amorphous InGaZnO_x (In/Ga/Zn molar ratio 1/1/2), In atom (bonded to 6 O; 3.55 Å from the defect) at an O vacancy holding two H (charge +2; as one H on metal and a hydroxyl; the missing O was bonded to 2 In and 2 Zn; nearest metals In at 2.0 Å, Zn at 2.5 Å, In at 2.8 Å, Zn at 3.1 Å and Zn at 3.5 Å) by DFT (r2SCAN) (remark: not checked against measurements; a learned potential made the glass; without the cell's charged background, about 0.2 eV higher per unit of positive charge; with the core hole its sign may differ) => initial-state chemical shift of the In 1s binding energy from its mean in the defect-free film 0.17 eV, In 1s binding energy shift without final-state effects, relative to the same atom in the absence of the defect 0.18 eV
am-InGaZnO4, In atom (with a share of the trapped electrons; neighbours O at 2.19, 2.23, 2.35 and 2.36 Å; nearest metal Zn at 2.69 Å; 3.23 Å from the defect) at interstitial H (charge -1; as a hydroxyl; nearest metals Ga at 2.5 Å, In at 2.6 Å, Zn at 2.8 Å, Zn at 2.9 Å and In at 3.1 Å) by DFT (r2SCAN) (remark: not checked against measurements; a learned potential made the glass; it may ionize in a larger cell; metals trap two of the electrons, and in HSE06 such forms are almost never as stable as charge +1; without the cell's charged background, about 0.2 eV higher per unit of positive charge; with the core hole its sign may differ) => initial-state chemical shift of the In 1s binding energy from its mean in the defect-free film 0.22 eV, In 1s binding energy shift without final-state effects, relative to the same atom in the absence of the defect -0.25 eV